Computed values

Q: What does DFT-r2SCAN give for TiFeRhAl (F-43m)?
A: The bulk modulus is 212 GPa.

Task: estimate the derived from AMSET without the carriers' screening of phonons (r2SCAN's bands fitted to HSE06's, with spin-orbit coupling), and from the phonons' Boltzmann equation (r2SCAN) result for trigonal ordered Cd0.5Zn0.5O (No. 156).
Answer: peak figure of merit with holes at 600 K for the lattice scaled from 300 K 0.090

Task: estimate the a calculation of the electrons' pair interaction (RPA screening on LDA's bands, with Morel-Anderson retardation) result for Ba2TlBi2 (Immm).
Answer: Coulomb repulsion μ* for phonons of 25 meV 0.19

Q: What does DFT-r2SCAN give for monoclinic Zr3V5Si (No. 12)?
A: The spin polarisation of the current, negative for the minority spin is 22 %, the lowest plasma frequency of any direction is 1.62 eV, the highest plasma frequency of any direction is 2.36 eV, the resistivity times mean free path is 20.4 10⁻¹⁶ Ω m², the resistivity times mean free path, along the best axis is 15.0 10⁻¹⁶ Ω m² and the resistivity times mean free path, along the worst axis is 27.9 10⁻¹⁶ Ω m².

Q: What does r2SCAN+rVV10 give for beta-bismuth tantalate?
A: The largest acousto-optic figure of merit for longitudinal sound is 26.60 10⁻¹⁵ s³/kg, the largest Brillouin figure n⁷p²/ρv is 563.9 10⁻⁹ m² s/kg, the change of the mean refractive index with pressure is 7.10 10⁻³ per GPa and the largest stress-optic coefficient is 19 per TPa.

Task: estimate the r2SCAN+rVV10 result for the (011) surface of PbBi2Te2Se2 (Pnma).
Answer: surface energy 0.40 J/m2

Task: estimate the DFT-PBEsol result for tetragonal LiTa4C4 (No. 87).
Answer: shear modulus 138 GPa and Young's modulus 338 GPa

Task: estimate the DFT-r2SCAN result for trigonal Cs2RbO (No. 164).
Answer: contrast of the reflectance between polarisations at 633 nm 3 points

Q: What does r2SCAN+U give for Rh2WO6 (P42/mnm) (temperature: 300)?
A: The lattice thermal conductivity in its best direction at 300 K by the Boltzmann equation in r2SCAN+U is 19.88 W/(m K), the mean lattice thermal conductivity with one isotope of each element at 300 K by the Boltzmann equation in r2SCAN+U is 18.12 W/(m K), the share of the heat-carrying phonons' scattering that is by four-phonon collisions at 300 K by the Boltzmann equation in r2SCAN+U is 4.0 %, the free path beyond which half of the heat is carried at 300 K by the Boltzmann equation in r2SCAN+U is 66.1 nm, the lattice thermal conductivity along a at 300 K by the Boltzmann equation in r2SCAN+U is 19.88 W/(m K) and the lattice thermal conductivity along b at 300 K by the Boltzmann equation in r2SCAN+U is 19.88 W/(m K).

Q: What does DFT-r2SCAN give for tetragonal Ag2MgGeS4 (No. 121)?
A: The volume is 22.4 Å³/atom.

Task: estimate the DFT-r2SCAN result for tetragonal Sc4MgHfOs4 (No. 83).
Answer: volume 17.5 Å³/atom

Task: estimate the DFT-r2SCAN result for monoclinic Zr5N6 (No. 12).
Answer: formation energy -1.84 eV/atom